DFT results

We ran r2SCAN+rVV10//rev-vdW-DF2 on the reaction Mo(EtCp)2* + O* → Mo(cyclo[C(CHCH3)CHCHCHCH])(EtCp)* + OH* on Mo(110) (remark: this method puts whole depositions too far uphill) and found that its reaction energy (each species adsorbed separately) is 0.55 eV.

We ran RPBE//rev-vdW-DF2 on the reaction Ru(dmpd)* + H* → Ru* + Hdmpd* on Ru(10-11) (Hdmpd: 2,4-dimethyl-1,3-pentadiene, dmpd: 2,4-dimethylpentadienyl) (remark: this method puts whole depositions too far uphill) and found that its reaction energy (each species adsorbed separately) is 0.36 eV.